Simulation summary

| compound | symmetry | functional | result |
|---|---|---|---|
| SrLa₄Al₅ | P4/mmm | DFT-r2SCAN | closest La–Al contact distance 3.28 angstrom; closest Sr–Al contact distance 3.42 angstrom |
| Sr₄CuIn₃ | Pmm2 | DFT-r2SCAN | closest Cu–In contact distance 2.70 angstrom; shortest In–In bond length 3.04 angstrom; closest Sr–Cu contact distance 3.17 angstrom; closest Sr–In contact distance 3.32 angstrom |
| CsBe2VF8 | R-3 | r2SCAN+U | closest Be–F contact distance 1.49 angstrom; closest V–F contact distance 1.94 angstrom; closest Cs–F contact distance 3.04 angstrom |
| YMoGe₃ | P6₃/mmc | DFT-r2SCAN | shortest Ge–Ge bond length 2.49 angstrom; closest Mo–Ge contact distance 2.57 angstrom; closest Y–Ge contact distance 3.12 angstrom |